Calculated properties

* monoclinic HfO2 (space group P21/c), (V(O)–Sc(Hf)) defect complex, lowest-energy structure taken separately for each charge: r2SCAN (remark: not checked against measurements) relaxation volume ΔV_rel of the 0 charge state -1.1 Å3
* α-cristobalite SiO2(101) with a single-silanol density of 4.9 nm⁻², reaction O-H* + ZrBr4 → O-ZrBr3* + HBr (first ligand exchange), in-plane supercell area of 1.63 nm²: transition-state theory on r2SCAN+rVV10 (remark: this method missed its lab check on barriers) log10 of the rate constant (s⁻¹) for reaction from the adsorbed state at 400 °C 7.6